Calculated properties

Compound; Case; Method; Remark; Result
substitutional H on an O site in amorphous indium tungsten oxide (In/W = 14/1); site-averaged; HISS + transition-state theory with r2SCAN prefactors; "a learned potential made the glass; not checked against measurements; only 6 of 12 sites gave a value; in r2SCAN it would probably ionise first at most sites"; "log10(rate/s⁻¹) at T = 100 °C, hydroxyl formation from H bound to metal, lowest-barrier hop, defect charge +1 -6.8; log10(rate/s⁻¹) at T = 250 °C, hydroxyl formation from H bound to metal, lowest-barrier hop, defect charge +1 -1.1; log10(rate/s⁻¹) at T = 400 °C, hydroxyl formation from H bound to metal, lowest-barrier hop, defect charge +1 2.1"
hydrogen interstitial (H_i) in a-In-Ga-Zn-O with In:Ga:Zn = 2:1:2; site-averaged; HISS + transition-state theory with r2SCAN prefactors; "a learned potential made the glass; not checked against measurements; leaves out hops that are too fast for the theory, which lowers the mean"; order of magnitude (log10) of the per-second rate at which the proton moves to another O by its lowest-barrier hop at 400 °C, charge state +1 6.9
single Cl-for-O substitution in an amorphous oxide with cation composition In:Ga:Zn = 5:1:3; site-averaged; HSE06 (relaxed in HSE06) + transition-state theory with r2SCAN prefactors; "a learned potential made the glass; not checked against measurements; a lower hop is often missed; one hop doesn't show how mobile it is"; "log10 Γ for the lowest-barrier hop of Cl to another site, Γ in s⁻¹, q = +1, 100 °C -4.5; log10 Γ for the lowest-barrier hop of Cl to another site, Γ in s⁻¹, q = +1, 250 °C 0.5; log10 Γ for the lowest-barrier hop of Cl to another site, Γ in s⁻¹, q = +1, 400 °C 3.2"
a-In-Ga-O (In:Ga = 3:1) containing an F_i defect; site-averaged; r2SCAN + transition-state theory; "a learned potential made the glass; not checked against measurements; a lower hop is often missed; one hop doesn't show how mobile it is"; "log10 Γ for the lowest-barrier hop of F to another site, Γ in s⁻¹, q = -1, 100 °C 0.2; log10 Γ for the lowest-barrier hop of F to another site, Γ in s⁻¹, q = -1, 250 °C 3.8; log10 Γ for the lowest-barrier hop of F to another site, Γ in s⁻¹, q = -1, 400 °C 5.8"
chlorine substituting for oxygen in amorphous gallium zinc oxide with Ga:Zn = 5:1; site-averaged; HSE06 + transition-state theory with r2SCAN prefactors; "a learned potential made the glass; not checked against measurements; a lower hop is often missed; one hop doesn't show how mobile it is"; "log10 Γ for the lowest-barrier hop of Cl to another site, Γ in s⁻¹, q = +1, 100 °C -9.3; log10 Γ for the lowest-barrier hop of Cl to another site, Γ in s⁻¹, q = +1, 250 °C -2.9; log10 Γ for the lowest-barrier hop of Cl to another site, Γ in s⁻¹, q = +1, 400 °C 0.6"
V_O-2H complex in a-InZnO with In:Zn = 1:2; site-averaged; HISS + transition-state theory with r2SCAN prefactors; "a learned potential made the glass; not checked against measurements"; "log10 hopping rate [s⁻¹], easiest (lowest-Ea) H hop among metals, charge 0, 100 °C 3.2; log10 hopping rate [s⁻¹], easiest (lowest-Ea) H hop among metals, charge 0, 250 °C 6.1; log10 hopping rate [s⁻¹], easiest (lowest-Ea) H hop among metals, charge 0, 400 °C 7.7"
V_O-2H complex in a-InGaO with In:Ga = 1:2; site-averaged; HISS + transition-state theory with r2SCAN prefactors; "a learned potential made the glass; not checked against measurements; only 4 of 8 sites gave a value; a larger cell would probably lower r2SCAN's barrier at some sites"; "log10 hop frequency per second over the lowest barrier taking two H bonded to metals to one H bonded to a metal plus a hydroxyl, charge 0, 100 °C -2.5; log10 hop frequency per second over the lowest barrier taking two H bonded to metals to one H bonded to a metal plus a hydroxyl, charge 0, 250 °C 2.0; log10 hop frequency per second over the lowest barrier taking two H bonded to metals to one H bonded to a metal plus a hydroxyl, charge 0, 400 °C 4.5"
V_O in a-In-Zn-O (In:Zn = 1:1); site-averaged; DD-PBE0 + transition-state theory with r2SCAN prefactors; "a learned potential made the glass; not checked against measurements; only 8 of 28 sites gave a value; in r2SCAN it would probably ionise first at most sites; a larger cell would probably lower r2SCAN's barrier at most sites"; "log10 of the vacancy jump rate in Hz at 100 °C, lowest-barrier jump, charge state 0 -12.0; log10 of the vacancy jump rate in Hz at 250 °C, lowest-barrier jump, charge state 0 -4.7; log10 of the vacancy jump rate in Hz at 400 °C, lowest-barrier jump, charge state 0 -0.6"
H_O (one H on an O site) in amorphous In-Ga-Zn oxide with In:Ga:Zn = 3:2:1; site-averaged; r2SCAN + transition-state theory; "a learned potential made the glass; not checked against measurements; in r2SCAN it would probably ionise first at some sites"; "log10(rate/s⁻¹) at T = 100 °C, hydroxyl formation from H bound to metal, lowest-barrier hop, defect charge +1 -1.4; log10(rate/s⁻¹) at T = 250 °C, hydroxyl formation from H bound to metal, lowest-barrier hop, defect charge +1 2.7; log10(rate/s⁻¹) at T = 400 °C, hydroxyl formation from H bound to metal, lowest-barrier hop, defect charge +1 5.1"
O vacancy holding two H in amorphous In-Ga-Zn oxide (In:Ga:Zn = 10:1:1); site-averaged; HISS + transition-state theory with r2SCAN prefactors; "a learned potential made the glass; not checked against measurements; in r2SCAN it would probably ionise first at some sites; a larger cell would probably lower r2SCAN's barrier at most sites"; "log10 hop frequency per second over the lowest barrier taking two H bonded to metals to one H bonded to a metal plus a hydroxyl, charge 0, 100 °C -7.6; log10 hop frequency per second over the lowest barrier taking two H bonded to metals to one H bonded to a metal plus a hydroxyl, charge 0, 250 °C -1.6; log10 hop frequency per second over the lowest barrier taking two H bonded to metals to one H bonded to a metal plus a hydroxyl, charge 0, 400 °C 1.7"
an O vacancy holding one H in amorphous In-Si-Zn oxide (In:Si:Zn = 3:1:2); mean over sites; HSE06 + transition-state theory with r2SCAN prefactors; "a learned potential made the glass; not checked against measurements"; "log10(rate/s⁻¹) at T = 100 °C, hydroxyl formation from H bound to metal, lowest-barrier hop, defect charge +1 -0.1; log10(rate/s⁻¹) at T = 250 °C, hydroxyl formation from H bound to metal, lowest-barrier hop, defect charge +1 3.7; log10(rate/s⁻¹) at T = 400 °C, hydroxyl formation from H bound to metal, lowest-barrier hop, defect charge +1 5.9"
a-Sn-Zn-O (Sn:Zn = 2:1) containing an H_i defect; site-averaged; HISS + transition-state theory with r2SCAN prefactors; "a learned potential made the glass; not checked against measurements; in r2SCAN it would probably ionise first at most sites; a larger cell would probably lower r2SCAN's barrier at some sites"; "log10 hopping rate [s⁻¹], easiest (lowest-Ea) H hop among metals, charge -1, 100 °C 1.2; log10 hopping rate [s⁻¹], easiest (lowest-Ea) H hop among metals, charge -1, 250 °C 4.6; log10 hopping rate [s⁻¹], easiest (lowest-Ea) H hop among metals, charge -1, 400 °C 6.5"
a-In-Sc-O (In:Sc = 5:1) containing an H_i defect; site-averaged; r2SCAN + transition-state theory; "a learned potential made the glass; not checked against measurements; only 4 of 12 sites gave a value; in r2SCAN it would probably ionise first at most sites"; "log10(rate/s⁻¹) at T = 100 °C, hydroxyl formation from H bound to metal, lowest-barrier hop, defect charge -1 0.2; log10(rate/s⁻¹) at T = 250 °C, hydroxyl formation from H bound to metal, lowest-barrier hop, defect charge -1 4.0; log10(rate/s⁻¹) at T = 400 °C, hydroxyl formation from H bound to metal, lowest-barrier hop, defect charge -1 6.1"
an O vacancy in amorphous Ga-Zn oxide (Ga:Zn = 1:2); mean over sites; DD-PBE0 + transition-state theory with r2SCAN prefactors; "a learned potential made the glass; not checked against measurements; in r2SCAN it would probably ionise first at most sites; a larger cell would probably lower r2SCAN's barrier at most sites"; "log10 of the vacancy jump rate in Hz at 100 °C, lowest-barrier jump, charge state 0 -8.1; log10 of the vacancy jump rate in Hz at 250 °C, lowest-barrier jump, charge state 0 -1.8; log10 of the vacancy jump rate in Hz at 400 °C, lowest-barrier jump, charge state 0 1.7"
V_O in a-In-Zn-O (In:Zn = 1:3); site-averaged; HISS + transition-state theory with r2SCAN prefactors; "a learned potential made the glass; not checked against measurements"; "log10 of the vacancy jump rate in Hz at 100 °C, lowest-barrier jump, charge state +2 4.3; log10 of the vacancy jump rate in Hz at 250 °C, lowest-barrier jump, charge state +2 6.8"
interstitial H in amorphous In2O3 (in cells of 150 atoms); mean over sites; DD-PBE0 + transition-state theory with r2SCAN prefactors; "a learned potential made the glass; not checked against measurements"; "order of magnitude (log10) of the per-second rate at which the proton moves to another O by its lowest-barrier hop at 100 °C, charge state +1 3.8; order of magnitude (log10) of the per-second rate at which the proton moves to another O by its lowest-barrier hop at 250 °C, charge state +1 6.4; order of magnitude (log10) of the per-second rate at which the proton moves to another O by its lowest-barrier hop at 400 °C, charge state +1 7.9"